DFT results

Task: estimate the HSE06 result for Ca2AlBiO6(010) in P2_1/c, monoclinic (11.1 Å thin film).
Answer: computed min. direct gap 2.052 eV

Q: What does HSE06 give for ScAsTe in Pnma, orthorhombic?
A: The computed min. direct gap is 0.595 eV.

Q: What does PBEsol give for Sr4SbBr5(010) in C2/m, monoclinic (9.2 Å thin film)?
A: The computed min. direct gap is 1.065 eV.

Task: estimate the mTASK result for zircon-type CeSiO4.
Answer: computed min. direct gap 2.246 eV